CdAsCl in P2₁/m by r²SCAN with spin–orbit coupling → hole-band spin splitting 0.00 meV, spin-splitting parameter α of the valence band 0.00 eV Å, conduction-band spin splitting Δc 0.00 meV, coefficient α of the linear-in-k spin splitting in the conduction band 0.00 eV Å
Ag₃SbI₂Cl₆ in C2/m by r²SCAN+rVV10 → I quadrupolar coupling magnitude 470 MHz, highest-frequency I NQR line 132 MHz